Computed values

Cu3BiSe3 (#148) was studied in r2SCAN shifted to the HSE06 gap, where its refractive index at long wavelengths equals 4.10, its electronic permittivity equals 16.8, its refractive index at 589 nm equals 4.89, its birefringence at long wavelengths equals 0.143, its birefringence at 589 nm equals 0.470 and its onset of direct absorption at 1 per μm equals 1.42 eV.
Within r2SCAN+U shifted to the HSE06 gap, LiCuCrF6 (C2/c) is found to have a refractive index at long wavelengths of 1.57, an electronic permittivity of 2.47, a refractive index at 589 nm of 1.60, a birefringence at long wavelengths of 0.047, a birefringence at 589 nm of 0.057 and a Abbe number of 31.